Computed values

Compound  Symmetry  Method  Result
C12H22F3OP  No. 9  r2SCAN+rVV10  P-site Vzz -1.00 ×10²¹ V/m²; η of the EFG at P 0.13; O-site Vzz -14.0 ×10²¹ V/m²; η of the EFG at O 0.53; unsigned quadrupole coupling constant (QCC) of O 8.68 MHz; highest pure quadrupole resonance frequency of oxygen 2.48 MHz
Cs3Pm3NpS8  No. 166  r2SCAN+rVV10  Cs-site Vzz -14.1 ×10²¹ V/m²; η of the EFG at Cs 0.41; unsigned quadrupole coupling constant (QCC) of Cs 1.17 MHz; highest pure quadrupole resonance frequency of cesium 0.247 MHz